With r²SCAN+rVV10, we obtain for the reaction SiH3Cl(g) → SiH2Cl* + H* (dissociative adsorption) at the two atoms of one dimer (bare Si and bare Si) on 2×1-reconstructed Si(001) with all other surface sites terminated by Cl (simulation cell of area 2.36 nm²) a Δμ_z per cell at the TS relative to the surface before reaction (z along the outward normal) of 0.02 e Å, a net charge on the reacting H atom from Hirshfeld population analysis of the transition state of -0.05 e and a change in the cell's outward dipole (with the products adsorbed, from the surface before the step) of 0.00 e Å.